- adsorbed layer of C atoms on Al-terminated NiAl(100), 1.0 nm² cell: r²SCAN+rVV10//rev-vdW-DF2 (remark: not checked against measurements) mean reaction energy per adsorbate for forming the adlayer from CH₄(g) and H₂(g), at 1.0 nm⁻² 1.08 eV, mean reaction energy per adsorbate for forming the adlayer from CH₄(g) and H₂(g), at 4.0 nm⁻² 1.38 eV, mean reaction energy per adsorbate for forming the adlayer from CH₄(g) and H₂(g), at 6.0 nm⁻² 1.67 eV, mean reaction energy per adsorbate for forming the adlayer from CH₄(g) and H₂(g), at 8.0 nm⁻² 1.81 eV, mean reaction energy per adsorbate for forming the adlayer from CH₄(g) and H₂(g), at 12.1 nm⁻² 2.43 eV